{"formula": "Al3Ga2P2Sb3", "sg": "R3m", "xc": "mTASK", "calculated bandgap [eV]": 1.60}
{"formula": "Nb2Mo5W", "sg": "I4/mmm", "xc": "PET-MAD-S 1.6 (machine-learned potential)", "cell volume per atom [Å^3/atom]": 16.2}